| compound | space group | system | functional | remark | result |
|---|---|---|---|---|---|
| SiC | P63mc | Hf on Si's site at the double Shockley stacking fault (6,2) on (0001), 4H polytype, Zhdanov numbers counted towards the Si face, charge 0 | r²SCAN (VASP) | - | relaxation volume Ω_rel in the bulk-like region distant from the fault 10.0 Å^3 |
| bare, unpassivated amorphous Al2O3 | - | C atom (bonded to 3 H and Al; one of 2 alike) of intact adsorbed AlMe2Cl, at a coverage of 0.90/nm² | PBEsol ΔSCF on r²SCAN+rVV10 geometries | its lab check passed, but had no case like this; one small patch, and a learned potential made the glass; at best metastable, as a reacted form is lower | C 1s binding energy (referenced to the vacuum level of the adsorbate-free surface, calibrated to one measured line) 288.92 eV |
| step in which adsorbed C2H4 and adsorbed O react to give adsorbed CH2CH and adsorbed OH on Rh(111) | - | - | r²SCAN+rVV10//rev-vdW-DF2 | the same calculation in rev-vdW-DF2 missed its lab check; the slab's lower magnetic state isn't used | activation energy Ea (reference: reactants adsorbed separately) 1.41 eV |
| amorphous InGaZnO4 generated with a cooling rate of 270 K/ps | - | O atom (of those within 4 Å) whose 1s level changes most at an O vacancy holding one H (charge +1) | HSE06 ΔSCF on r²SCAN geometries | not checked against measurements; a learned potential made the glass; some sites include a lasting rearrangement of the glass | 1σ of the O 1s CLS (N = 24 sites) 0.43 eV |
| loss of one H atom from adsorbed CH3C(C)CHC(CH)CH3 to the Ru(0001) surface, leaving CH3C(C)CHC(C)CH3* and H* | - | - | optB88-vdW//rev-vdW-DF2 | the same calculation in rev-vdW-DF2 missed its lab check | ETS − EIS, with the adsorbed reactant as initial state 0.19 eV |
| GaN(0001), with H on three in four of the top Ga atoms | - | band of the bend of GaH bonded to three N (9 modes per cell), 1.0 nm² surface cell | GGA-PBEsol | not checked against measurements; the slab has an unscreened polarization field | IIR per cell (E ⊥ surface) 0.0 km/mol |
| BN | F-43m | vacancy of B next to a vacancy of N, charge +1, spin 1/2, about Cs symmetry, nucleus: N with 3 B at 1.52 Å, with the most spin | HSE | - | a_iso(¹⁴N) 56.1 MHz; ¹⁴N dipolar HFCC A_dip (A∥ = A_iso + 2A_dip) 34.0 MHz; ¹⁴N NQCC 2.48 MHz; asymmetry parameter of the electric-field-gradient (EFG) tensor 0.09; spin density integrated over the atom's Voronoi cell 0.637 electrons; s-orbital spin population in the atom's PAW sphere 0.028 electrons |
| clean (100) surface of TiN | - | reaction Ru(PhEt)(Et-chd) → Ru(PhEt)* + Et-chd* (Ru(PhEt)(Et-chd) = (1-ethyl-1,4-cyclohexadiene)(ethylbenzene)ruthenium) at a full inhibitor layer of aniline (bound by aniline → C6H6N* + ½ H2; 4.5 per nm²), less one molecule per cell,, surface cell area 1.78 nm² | rev-vdW-DF2//r²SCAN+rVV10 | not checked against measurements; its electronic state is in doubt | reaction energy to the adsorbed products, relative to the separated reactants -0.63 eV |